DFT results

4H-silicon carbide (P6₃mc), Al-C pair (Al_{Si}–Cᵢ), 4H polytype, charge 0, spin 1/2, on the quasi-cubic site of Si, about Cs symmetry, nucleus: C with 4 Si at 1.88 to 1.91 Å, 2.72 Å from the atom with the most spin, mean of 2 alike; DD-PBE0 on HSE06 geometries; A_iso(¹³C) 44.3 MHz; dipolar ¹³C hyperfine coupling constant T (A∥ = a_iso + 2T) 4.02 MHz; N↑ − N↓ in the atom's Voronoi cell 0.042 electrons